| crystal | case | theory | remark | result |
|---|---|---|---|---|
| reaction of GaF3 with HCOOH to form Ga(HCOO)F2 and HF in the gas phase | - | transition-state theory with Eckart tunneling on r2SCAN-D4//ωB97X-D3(BJ) | the same calculation in ωB97M-V missed its lab check on rates; in ωB97M-V at 300 °C it's limited by collisions, so only an upper bound; overstated, as the saddle lies below the reactants | log₁₀ of the second-order rate constant (cm³ molecule⁻¹ s⁻¹) in the infinite-pressure limit at 100 °C -9.4; log₁₀ of the second-order rate constant (cm³ molecule⁻¹ s⁻¹) in the infinite-pressure limit at 200 °C -9.4; log₁₀ of the second-order rate constant (cm³ molecule⁻¹ s⁻¹) in the infinite-pressure limit at 300 °C -9.3; log₁₀ of the second-order rate constant (cm³ molecule⁻¹ s⁻¹) in the infinite-pressure limit at 400 °C -9.4 |
| the gas-phase protolysis MoO2Br2 + HCl → MoO2BrCl + HBr | - | transition-state theory with Eckart tunneling on r2SCAN-D4//ωB97X-D3(BJ) | the same calculation in ωB97M-V missed its lab check on rates | log₁₀ of the second-order rate constant (cm³ molecule⁻¹ s⁻¹) in the infinite-pressure limit at 100 °C -19.8; log₁₀ of the second-order rate constant (cm³ molecule⁻¹ s⁻¹) in the infinite-pressure limit at 200 °C -18.4; log₁₀ of the second-order rate constant (cm³ molecule⁻¹ s⁻¹) in the infinite-pressure limit at 300 °C -17.4; log₁₀ of the second-order rate constant (cm³ molecule⁻¹ s⁻¹) in the infinite-pressure limit at 400 °C -16.8 |
| silyl-transfer reaction TaI5 + SiH2Cl2 → Ta(SiHCl2)I4 + HI in the gas phase | - | transition-state theory with Eckart tunneling on r2SCAN-D4//ωB97X-D3(BJ) | not checked against measurements | log₁₀ of the second-order rate constant (cm³ molecule⁻¹ s⁻¹) in the infinite-pressure limit at 100 °C -30.5; log₁₀ of the second-order rate constant (cm³ molecule⁻¹ s⁻¹) in the infinite-pressure limit at 200 °C -27.4; log₁₀ of the second-order rate constant (cm³ molecule⁻¹ s⁻¹) in the infinite-pressure limit at 300 °C -25.3; log₁₀ of the second-order rate constant (cm³ molecule⁻¹ s⁻¹) in the infinite-pressure limit at 400 °C -23.8 |
| gas-phase protolysis Ni(CH2CHCH2)Cp + HCl → NiCpCl + CH3CHCH2 | - | transition-state theory with Eckart tunneling on ωB97M-V//ωB97X-D3(BJ) | this method missed its lab check on rates; needs a change of spin, so may be far slower | log10 of the high-pressure-limit rate constant (cm³ molecule⁻¹ s⁻¹) for the triplet pathway at 100 °C -22.1; log10 of the high-pressure-limit rate constant (cm³ molecule⁻¹ s⁻¹) for the triplet pathway at 200 °C -19.8; log10 of the high-pressure-limit rate constant (cm³ molecule⁻¹ s⁻¹) for the triplet pathway at 300 °C -18.3; log10 of the high-pressure-limit rate constant (cm³ molecule⁻¹ s⁻¹) for the triplet pathway at 400 °C -17.3 |
| gas-phase abstraction Ru(cymene)(chd) + OH → Ru(cyclo[C(C(CH3)2)CHCHC(CH3)CHCH])(chd) + H2O | chd: 1,3-cyclohexadiene, cymene: p-cymene | transition-state theory with Eckart tunneling on ωB97M-V//ωB97X-D3(BJ) | not checked against measurements; overstated, as the saddle lies below the reactants | log₁₀ of the second-order rate constant (cm³ molecule⁻¹ s⁻¹) in the infinite-pressure limit at 100 °C -9.3; log₁₀ of the second-order rate constant (cm³ molecule⁻¹ s⁻¹) in the infinite-pressure limit at 200 °C -9.4; log₁₀ of the second-order rate constant (cm³ molecule⁻¹ s⁻¹) in the infinite-pressure limit at 300 °C -9.8; log₁₀ of the second-order rate constant (cm³ molecule⁻¹ s⁻¹) in the infinite-pressure limit at 400 °C -10.1 |
| gas-phase abstraction Ni(tmeda)Cl2 + H → Ni(CH3N(CH3)CH2CHN(CH3)CH3)Cl2 + H2 | tmeda: tetramethylethylenediamine | transition-state theory with Eckart tunneling on ωB97M-V//ωB97X-D3(BJ) | not checked against measurements; spin-contaminated | log₁₀ of the second-order rate constant (cm³ molecule⁻¹ s⁻¹) in the infinite-pressure limit at 100 °C -20.0; log₁₀ of the second-order rate constant (cm³ molecule⁻¹ s⁻¹) in the infinite-pressure limit at 200 °C -17.9; log₁₀ of the second-order rate constant (cm³ molecule⁻¹ s⁻¹) in the infinite-pressure limit at 300 °C -16.5; log₁₀ of the second-order rate constant (cm³ molecule⁻¹ s⁻¹) in the infinite-pressure limit at 400 °C -15.5 |
| the gas-phase reaction Si(CH3)3(NHSi(CH3)3) + cyclo[OSiH2OSiH2] → Si(CH3)3(NHSiH2OSiH2OSi(CH3)3) | second reactant: a molecular model of a siloxane ring of two Si; surface modeled: silica | transition-state theory with Eckart tunneling on r2SCAN-D4//ωB97X-D3(BJ) | not checked against measurements | log₁₀ of the second-order rate constant (cm³ molecule⁻¹ s⁻¹) in the infinite-pressure limit at 100 °C -23.4; log₁₀ of the second-order rate constant (cm³ molecule⁻¹ s⁻¹) in the infinite-pressure limit at 200 °C -22.0; log₁₀ of the second-order rate constant (cm³ molecule⁻¹ s⁻¹) in the infinite-pressure limit at 300 °C -21.0; log₁₀ of the second-order rate constant (cm³ molecule⁻¹ s⁻¹) in the infinite-pressure limit at 400 °C -20.3 |
| the gas-phase reaction Hf(CH3)2Cp2 + cyclo[NHSiH2NHSiH2] → Hf(NHSiH2NHSiH2(cyclo[CHCHCHCHCH]))(CH3)2Cp | second reactant: a molecular model of a silazane ring of two Si; surface modeled: silicon nitride | transition-state theory with Eckart tunneling on r2SCAN-D4//ωB97X-D3(BJ) | not checked against measurements; another of the model's groups binds in the highest saddle, which may lie too low; a structure keeps a stray imaginary mode; part of the path wasn't followed, so the barrier may be higher | log₁₀ of the second-order rate constant (cm³ molecule⁻¹ s⁻¹) in the infinite-pressure limit at 100 °C -27.9; log₁₀ of the second-order rate constant (cm³ molecule⁻¹ s⁻¹) in the infinite-pressure limit at 200 °C -25.5; log₁₀ of the second-order rate constant (cm³ molecule⁻¹ s⁻¹) in the infinite-pressure limit at 300 °C -23.9; log₁₀ of the second-order rate constant (cm³ molecule⁻¹ s⁻¹) in the infinite-pressure limit at 400 °C -22.7 |
| the gas-phase ligand exchange HfCl4 + Zn(C2H5)2 → Hf(C2H5)Cl3 + Zn(C2H5)Cl | - | transition-state theory with Eckart tunneling on ωB97M-V//ωB97X-D3(BJ) | not checked against measurements; part of the path wasn't followed, so the barrier may be higher; overstated, as the saddle lies below the reactants | log₁₀ of the second-order rate constant (cm³ molecule⁻¹ s⁻¹) in the infinite-pressure limit at 100 °C -12.9; log₁₀ of the second-order rate constant (cm³ molecule⁻¹ s⁻¹) in the infinite-pressure limit at 200 °C -13.5; log₁₀ of the second-order rate constant (cm³ molecule⁻¹ s⁻¹) in the infinite-pressure limit at 300 °C -13.8; log₁₀ of the second-order rate constant (cm³ molecule⁻¹ s⁻¹) in the infinite-pressure limit at 400 °C -14.0 |
| the gas-phase reaction Hf(CH3O)(MeCp)2(CH3) + HOSiH2OSiH2OH → Hf(OSiH2OSiH2OH)(MeCp)2(CH3) + CH3OH | second reactant: a molecular model of a pair of neighbouring silanols; surface modeled: silica | transition-state theory with Eckart tunneling on PW6B95-D3(BJ)//ωB97X-D3(BJ) | not checked against measurements; a proton relay through the neighboring OH wasn't searched, and can be far lower; overstated, as the saddle lies below the reactants | log₁₀ of the second-order rate constant (cm³ molecule⁻¹ s⁻¹) in the infinite-pressure limit at 100 °C -15.3; log₁₀ of the second-order rate constant (cm³ molecule⁻¹ s⁻¹) in the infinite-pressure limit at 200 °C -15.9; log₁₀ of the second-order rate constant (cm³ molecule⁻¹ s⁻¹) in the infinite-pressure limit at 300 °C -16.3; log₁₀ of the second-order rate constant (cm³ molecule⁻¹ s⁻¹) in the infinite-pressure limit at 400 °C -16.6 |
| gas-phase reaction Hf(N(CH3)2)3Cp + SiH3NHSiH3 → Hf(N(SiH3)2)(N(CH3)2)2Cp + HN(CH3)2 | second reactant: a molecular model of an imide bridge; surface modeled: silicon nitride | transition-state theory with Eckart tunneling on PW6B95-D3(BJ)//ωB97X-D3(BJ) | not checked against measurements | log₁₀ of the second-order rate constant (cm³ molecule⁻¹ s⁻¹) in the infinite-pressure limit at 100 °C -19.4; log₁₀ of the second-order rate constant (cm³ molecule⁻¹ s⁻¹) in the infinite-pressure limit at 200 °C -19.0; log₁₀ of the second-order rate constant (cm³ molecule⁻¹ s⁻¹) in the infinite-pressure limit at 300 °C -18.7; log₁₀ of the second-order rate constant (cm³ molecule⁻¹ s⁻¹) in the infinite-pressure limit at 400 °C -18.4 |
| gas-phase abstraction Cu(iPr-amd) + H → Cu(CH3CH(CH2)NC(CH3)NCH(CH3)CH3) + H2 | iPr-amd: N,N'-diisopropylacetamidinate | transition-state theory with Eckart tunneling on r2SCAN-D4//ωB97X-D3(BJ) | not checked against measurements; the pair may be trapped as a complex | log₁₀ of the second-order rate constant (cm³ molecule⁻¹ s⁻¹) in the infinite-pressure limit at 100 °C -8.7; log₁₀ of the second-order rate constant (cm³ molecule⁻¹ s⁻¹) in the infinite-pressure limit at 200 °C -8.6; log₁₀ of the second-order rate constant (cm³ molecule⁻¹ s⁻¹) in the infinite-pressure limit at 300 °C -8.6; log₁₀ of the second-order rate constant (cm³ molecule⁻¹ s⁻¹) in the infinite-pressure limit at 400 °C -8.6 |
| silyl-transfer reaction InF3 + SiH4 → In(SiH3)F2 + HF in the gas phase | - | transition-state theory with Eckart tunneling on r2SCAN-D4//ωB97X-D3(BJ) | not checked against measurements | log₁₀ of the second-order rate constant (cm³ molecule⁻¹ s⁻¹) in the infinite-pressure limit at 100 °C -21.1; log₁₀ of the second-order rate constant (cm³ molecule⁻¹ s⁻¹) in the infinite-pressure limit at 200 °C -19.3; log₁₀ of the second-order rate constant (cm³ molecule⁻¹ s⁻¹) in the infinite-pressure limit at 300 °C -18.1; log₁₀ of the second-order rate constant (cm³ molecule⁻¹ s⁻¹) in the infinite-pressure limit at 400 °C -17.1 |
| gas-phase reaction between MoO2F2 and H2 yielding the addition product MoH(O)(OH)F2 | - | transition-state theory with Eckart tunneling on ωB97M-V//ωB97X-D3(BJ) | not checked against measurements; may be far slower at low pressure | log₁₀ of the second-order rate constant (cm³ molecule⁻¹ s⁻¹) in the infinite-pressure limit at 100 °C -33.4; log₁₀ of the second-order rate constant (cm³ molecule⁻¹ s⁻¹) in the infinite-pressure limit at 200 °C -29.1; log₁₀ of the second-order rate constant (cm³ molecule⁻¹ s⁻¹) in the infinite-pressure limit at 300 °C -26.1; log₁₀ of the second-order rate constant (cm³ molecule⁻¹ s⁻¹) in the infinite-pressure limit at 400 °C -24.0 |
| the gas-phase reaction HfCpCl3 + SiH3OH → Hf(OSiH3)CpCl2 + HCl | second reactant: a molecular model of a lone silanol, in its smallest model; surface modeled: silica | transition-state theory with Eckart tunneling on r2SCAN-D4//ωB97X-D3(BJ) | not checked against measurements | log₁₀ of the second-order rate constant (cm³ molecule⁻¹ s⁻¹) in the infinite-pressure limit at 100 °C -16.3; log₁₀ of the second-order rate constant (cm³ molecule⁻¹ s⁻¹) in the infinite-pressure limit at 200 °C -16.1; log₁₀ of the second-order rate constant (cm³ molecule⁻¹ s⁻¹) in the infinite-pressure limit at 300 °C -16.0; log₁₀ of the second-order rate constant (cm³ molecule⁻¹ s⁻¹) in the infinite-pressure limit at 400 °C -15.9 |
| the gas-phase protolysis MoCl4 + N2H4 → Mo(NH2NH)Cl3 + HCl | - | transition-state theory with Eckart tunneling on ωB97M-V//ωB97X-D3(BJ) | this method missed its lab check on rates; overstated, as the saddle lies below the reactants | log₁₀ of the second-order rate constant (cm³ molecule⁻¹ s⁻¹) in the infinite-pressure limit at 100 °C -11.0; log₁₀ of the second-order rate constant (cm³ molecule⁻¹ s⁻¹) in the infinite-pressure limit at 200 °C -11.6; log₁₀ of the second-order rate constant (cm³ molecule⁻¹ s⁻¹) in the infinite-pressure limit at 300 °C -12.0; log₁₀ of the second-order rate constant (cm³ molecule⁻¹ s⁻¹) in the infinite-pressure limit at 400 °C -12.2 |
| gas-phase ligand-exchange reaction MoO2F2 + AlH(CH3)2 → MoH(O)2F + Al(CH3)2F | - | transition-state theory with Eckart tunneling on PBE0-D3(BJ)//ωB97X-D3(BJ) | not checked against measurements; in ωB97M-V at 300 °C it's limited by collisions, so only an upper bound; overstated, as the saddle lies below the reactants | log₁₀ of the second-order rate constant (cm³ molecule⁻¹ s⁻¹) in the infinite-pressure limit at 100 °C -9.5; log₁₀ of the second-order rate constant (cm³ molecule⁻¹ s⁻¹) in the infinite-pressure limit at 200 °C -9.4; log₁₀ of the second-order rate constant (cm³ molecule⁻¹ s⁻¹) in the infinite-pressure limit at 300 °C -9.4; log₁₀ of the second-order rate constant (cm³ molecule⁻¹ s⁻¹) in the infinite-pressure limit at 400 °C -9.3 |
| gas-phase reaction MoCl5 + Si(NH2)4 → Mo(NH2)Cl4 + SiCl(NH2)3 | second reactant: a molecular model of an amino group; surface modeled: silicon nitride | transition-state theory with Eckart tunneling on r2SCAN-D4//ωB97X-D3(BJ) | not checked against measurements; a lower saddle may exist; overstated, as the saddle lies below the reactants | log₁₀ of the second-order rate constant (cm³ molecule⁻¹ s⁻¹) in the infinite-pressure limit at 100 °C -16.9; log₁₀ of the second-order rate constant (cm³ molecule⁻¹ s⁻¹) in the infinite-pressure limit at 200 °C -16.7; log₁₀ of the second-order rate constant (cm³ molecule⁻¹ s⁻¹) in the infinite-pressure limit at 300 °C -16.6; log₁₀ of the second-order rate constant (cm³ molecule⁻¹ s⁻¹) in the infinite-pressure limit at 400 °C -16.5 |
| gas-phase ligand-exchange reaction TiBr4 + SiCl4 → TiBr3Cl + SiBrCl3 | - | transition-state theory with Eckart tunneling on r2SCAN-D4//ωB97X-D3(BJ) | not checked against measurements | log₁₀ of the second-order rate constant (cm³ molecule⁻¹ s⁻¹) in the infinite-pressure limit at 100 °C -32.7; log₁₀ of the second-order rate constant (cm³ molecule⁻¹ s⁻¹) in the infinite-pressure limit at 200 °C -28.8; log₁₀ of the second-order rate constant (cm³ molecule⁻¹ s⁻¹) in the infinite-pressure limit at 300 °C -26.3; log₁₀ of the second-order rate constant (cm³ molecule⁻¹ s⁻¹) in the infinite-pressure limit at 400 °C -24.5 |
| silyl-transfer reaction RhCl(CO)2 + Si2H6 → Rh(SiH3)(CO)2 + SiH3Cl in the gas phase | - | transition-state theory with Eckart tunneling on PW6B95-D3(BJ)//ωB97X-D3(BJ) | not checked against measurements; in ωB97M-V at 300 °C it's limited by collisions, so only an upper bound; overstated, as the saddle lies below the reactants | log₁₀ of the second-order rate constant (cm³ molecule⁻¹ s⁻¹) in the infinite-pressure limit at 100 °C -9.5; log₁₀ of the second-order rate constant (cm³ molecule⁻¹ s⁻¹) in the infinite-pressure limit at 200 °C -9.4; log₁₀ of the second-order rate constant (cm³ molecule⁻¹ s⁻¹) in the infinite-pressure limit at 300 °C -9.4; log₁₀ of the second-order rate constant (cm³ molecule⁻¹ s⁻¹) in the infinite-pressure limit at 400 °C -9.4 |
| gas-phase protolysis Pt(CH3)2(cod) + HI → Pt(CH3)(cod)I + CH4 | cod: 1,5-cyclooctadiene | transition-state theory with Eckart tunneling on ωB97M-V//ωB97X-D3(BJ) | this method missed its lab check on rates | log₁₀ of the second-order rate constant (cm³ molecule⁻¹ s⁻¹) in the infinite-pressure limit at 100 °C -17.7; log₁₀ of the second-order rate constant (cm³ molecule⁻¹ s⁻¹) in the infinite-pressure limit at 200 °C -17.0; log₁₀ of the second-order rate constant (cm³ molecule⁻¹ s⁻¹) in the infinite-pressure limit at 300 °C -16.5; log₁₀ of the second-order rate constant (cm³ molecule⁻¹ s⁻¹) in the infinite-pressure limit at 400 °C -16.1 |
| gas-phase protolysis Ru(EtCp)2 + HCOOH → Ru(EtCp)(HCOO) + EtCpH | EtCpH: 1-ethylcyclopentadiene | transition-state theory with Eckart tunneling on ωB97M-V//ωB97X-D3(BJ) | this method missed its lab check on rates | log₁₀ of the second-order rate constant (cm³ molecule⁻¹ s⁻¹) in the infinite-pressure limit at 100 °C -39.4; log₁₀ of the second-order rate constant (cm³ molecule⁻¹ s⁻¹) in the infinite-pressure limit at 200 °C -34.2; log₁₀ of the second-order rate constant (cm³ molecule⁻¹ s⁻¹) in the infinite-pressure limit at 300 °C -30.7; log₁₀ of the second-order rate constant (cm³ molecule⁻¹ s⁻¹) in the infinite-pressure limit at 400 °C -28.3 |
| the gas-phase protolysis MoO2Cl2 + (CH3)2NNH2 → MoO2(CH3N(CH3)NH)Cl + HCl | - | transition-state theory with Eckart tunneling on PBE0-D3(BJ)//ωB97X-D3(BJ) | the same calculation in ωB97M-V missed its lab check on rates | log₁₀ of the second-order rate constant (cm³ molecule⁻¹ s⁻¹) in the infinite-pressure limit at 100 °C -16.5; log₁₀ of the second-order rate constant (cm³ molecule⁻¹ s⁻¹) in the infinite-pressure limit at 200 °C -16.3; log₁₀ of the second-order rate constant (cm³ molecule⁻¹ s⁻¹) in the infinite-pressure limit at 300 °C -16.1; log₁₀ of the second-order rate constant (cm³ molecule⁻¹ s⁻¹) in the infinite-pressure limit at 400 °C -16.0 |
| gas-phase reaction MoOF4 + HOSiH2OSiH2OH → Mo(OSiH2OSiH2OH)(OH)F4 | second reactant: a molecular model of a pair of neighbouring silanols; surface modeled: silica | transition-state theory with Eckart tunneling on r2SCAN-D4//ωB97X-D3(BJ) (ωB97X-V for some structures) | not checked against measurements; a proton relay through the neighboring OH wasn't searched, and can be far lower | log₁₀ of the second-order rate constant (cm³ molecule⁻¹ s⁻¹) in the infinite-pressure limit at 100 °C -23.1; log₁₀ of the second-order rate constant (cm³ molecule⁻¹ s⁻¹) in the infinite-pressure limit at 200 °C -21.6; log₁₀ of the second-order rate constant (cm³ molecule⁻¹ s⁻¹) in the infinite-pressure limit at 300 °C -20.6; log₁₀ of the second-order rate constant (cm³ molecule⁻¹ s⁻¹) in the infinite-pressure limit at 400 °C -19.8 |